compound  system  functional  remark  lower bound on log10 of the Ru(0001):hydroxylated Si$_3$N$_4$ uptake-rate ratio at 250 °C  lower bound on log10 of the Ru(0001):hydroxylated Si$_3$N$_4$ uptake-rate ratio at 350 °C  upper limit of log10 of the uptake rate on Ru(0001) over that on hydroxylated Si$_3$N$_4$ at 250 °C  upper limit of log10 of the uptake rate on Ru(0001) over that on hydroxylated Si$_3$N$_4$ at 350 °C
unterminated Ru(0001) vs. β-Si$_3$N$_4$(0001) functionalized with OH at 6.0/nm² and NH at 6.0/nm²  initial uptake of tricarbonyl(trimethylenemethane)ruthenium after the inhibitor butanal (100 Pa; a layer with a one-molecule gap in each cell wherever it stays), precursor pressure of 10 Pa  transition-state theory on optB88-vdW//r2SCAN+rVV10 (no better than guessing on published processes)  r2SCAN+rVV10 missed its lab check on sticking probabilities; first steps on ideal surfaces, not a film's selectivity; the limits are for a further step that takes 1 s or no time; the slab has a lower form; this approach missed its lab check on selectivity; uptake on Ru(0001) is rough; uptake on hydroxylated Si3N4 may be too low  7.2  6.2  8.4  8.3